Calculated properties

r²SCAN + a Boltzmann size-effect model run on Nb5B6 (niobium boride) in Cmmm, upper face (101), I along [10-1], single grain, diffuse surfaces (p = 0), lattice parameters with a less than b (remark: not checked against measurements; its bulk resistivity comes from a calculation that missed its lab check) finished: film resistivity ρ at t = 5 nm, T = 295 K = 23.1 μΩ-cm, film resistivity ρ at t = 10 nm, T = 295 K = 17.8 μΩ-cm, film resistivity ρ at t = 20 nm, T = 295 K = 15.0 μΩ-cm
r²SCAN+rVV10//rev-vdW-DF2 run on *HCHO → *CH2 + *O on CO*-precovered Rh(111), 9.9 CO* nm⁻², slab cell with a surface area of 1.01 nm² (remark: the same calculation in rev-vdW-DF2 missed its lab check on clean surfaces' barriers; the slab's lower magnetic state isn't used) finished: activation energy from the adsorbed reactant = 1.50 eV, reverse activation energy relative to the separately adsorbed products = 1.28 eV, saddle-point energy with respect to the gaseous reactant = 0.46 eV, coverage-induced shift of the transition-state energy from its clean-surface value, both relative to the gas phase = 0.71 eV
ωB97M-V/SMD//B3LYP-D4 run on the aqueous cleavage of the Si-O bond of Si(CH2CH2CF3)(OH)2-OSiH3 (a cluster model of a low-k film or a silane's monolayer) by HF with H3O⁺, 3 further explicit waters, etchant at 1 mol/L, its parts already together, associative path (remark: this method missed its lab check) finished: fourth transition-state free energy with respect to infinitely separated reactants (silicon–oxygen bond cleavage, 25 °C) = 43.8 kJ mol⁻¹, G(product complex) − G(separated reactants) at 25 °C = 17.4 kJ mol⁻¹
LC-ωPBE-D3(BJ)/SMD//B3LYP-D4 run on the aqueous cleavage of the Mo-O bond of MoO2(OH)-OMoO2OH (a cluster model of MoO3) by acid hydrolysis with H3O⁺, 6 further explicit waters, etchant at 1 mol/L, hydrolysis (remark: this method missed its lab check; the metal has fewer neighbors than in many solids, so may react far more easily than its film; the metal may hold too few waters; ωB97M-V's barriers on metals are below measured ones; forms with a further bridge, which can be much lower, were left out) finished: Gibbs energy of activation at 25 °C taken as the largest increase from the reactants or any preceding minimum = 36.5 kJ mol⁻¹, log10 of the Eyring rate constant per bond (s⁻¹) at 25 °C and 1 M etchant = 6.4
r2SCAN meta-GGA run on amorphous In-Ga oxide (In:Ga = 1:2), O atom (bonded to 2 In and 2 Ga; 2.79 Å from the defect) at interstitial H (charge -1; as H on metal; nearest metals In at 1.8 Å, In at 1.9 Å, Ga at 2.6 Å, Ga at 3.0 Å and Ga at 3.1 Å) (remark: not checked against measurements; a learned potential made the glass; usually not the lowest form at this charge; includes a lasting rearrangement of the glass; without the cell's charged background, about 0.2 eV higher per unit of positive charge; with the core hole its sign may differ) finished: initial-state ΔBE(O 1s) vs. the O mean in the defect-free film = 0.23 eV, initial-state contribution to the O 1s binding energy shift, referenced to the same atom with no defect present = -0.33 eV
LAK on r²SCAN geometries run on amorphous In-Zn oxide (In:Zn = 2:1), O atom (bonded to 2 In and 2 Zn; 3.15 Å from the defect) at an O vacancy holding two H (charge +2; as one H on metal and a hydroxyl; the missing O was bonded to 4 In; nearest metals In at 2.1 Å, In at 2.3 Å, In at 2.3 Å, In at 2.7 Å and Zn at 3.7 Å) (remark: such values missed their lab check; a learned potential made the glass) finished: ¹⁷O QCC (C_Q) = 1.74 MHz
r²SCAN+rVV10 run on α-cristobalite SiO2(101) surface with 4.9 single silanol groups per nm², band of the symmetric N-C stretch of CH3 bonded to N (2 modes per cell) at the reacting site after the step O-Mo(NMe2)3* → O-MoH(NMe2)2* + MeN=CH2 (earlier: Mo(NMe2)4 binds at O-H and loses NMe2 as HNMe2), 1.6 nm² per periodic cell (remark: the product may have lower forms) finished: avg. bond length (stretching bonds) = 1.459 Å, bond-parallel Cartesian force constant k_∥ between the two bonded atoms = 18.4 eV/Å², weight of the assigned motion in the band = 67 %
ωB97M-V/SMD//B3LYP-D4 run on the aqueous cleavage of the Si-H bond of Si-H on the dimer of a nine-atom cage cut from Si(100) and capped with H (a cluster model of silicon) by F⁻ with NH4⁺, 3 further explicit waters, etchant at 1 mol/L, its parts already together, associative path (remark: this method missed its lab check) finished: G(reactant complex) − G(separated reactants) at 25 °C = 28.0 kJ mol⁻¹, Gibbs free energy change at 25 °C from the separated reactants to transition state 1 (Si-F bond-forming step) = 65.4 kJ mol⁻¹, Gibbs free energy change for forming the intermediate adduct from the separated reactants at 25 °C = 55.9 kJ mol⁻¹, G_rel of the second TS (Si–H bond rupture with H transfer, 25 °C, zero at the isolated reactants) = 121.3 kJ mol⁻¹, G(product complex) − G(separated reactants) at 25 °C = -8.6 kJ mol⁻¹
r2SCAN meta-GGA run on C-doped AlN (P63mc, 1.39% of Al sites substituted, 6.7×10²⁰ cm⁻³), neutral dopants in periodic images, cell of undoped host at r2SCAN, C_s, no SOC (remark: not checked against measurements; another form is close in energy, and other methods may prefer it) finished: computed average energy of the next-to-lowest majority-spin dopant-induced band in the gap, from the valence band edge = 2.63 eV, computed E − E_V at the bottom of the second-lowest majority-spin in-gap impurity band = 2.61 eV, computed E_top − E_VBM of the second-lowest majority-spin impurity band in the gap = 2.64 eV, filling of the second-lowest majority-spin impurity band in the gap = 100 %, fraction of the second-lowest majority-spin impurity band in the gap localized on C = 50 %, fraction of the second-lowest majority-spin in-gap impurity band localized on the neighbors of C = 24 %
r²SCAN on HSE06 geometries run on aluminum nitride (AlN), palladium dopant on an aluminum site (Pd_Al), charge +1, spin 1, about C3v symmetry, nucleus: Pd with 4 N at 2.00 to 2.05 Å, part of the defect and with the most spin finished: Voronoi spin population of the atom = 0.800 electrons
HISS run on an In vacancy near the interface of Al2O3 on cation-terminated In0.5Ga0.5As(001), 3.3 Å into the In0.5Ga0.5As from interface 2, the lower cation-terminated (001) face of In0.5Ga0.5As against Al2O3, at a site bonded to 4 As (remark: one site in one model; the defect moves or rebonds away from this site; includes a wider rearrangement of the stack; the same calculation in HSE06 missed its lab check) finished: effective electron correlation energy, U_eff, of the defect in charge state +1 = 0.88 eV, effective electron correlation energy, U_eff, of the defect in charge state 0 = -0.53 eV
LC-ωPBE-D3(BJ)/SMD//B3LYP-D4 run on reaction of the HF2⁻ anion with Ti(OH)3–OTi(OH)3 (model compound for TiO2) that cleaves the Ti–O linkage in water, 1 further explicit water, [etchant] = 1 M, path with the metal binding the incoming group first (remark: this method missed its lab check; the change with temperature is unreliable; the metal has fewer neighbors than in many solids, so may react far more easily than its film; the metal may hold too few waters; with so few waters the barrier may be far off; ωB97M-V's barriers on metals are below measured ones; forms with a further bridge, which can be much lower, were left out) finished: log10 of the Eyring rate constant per bond (s⁻¹) at 80 °C and 1 M etchant = 6.2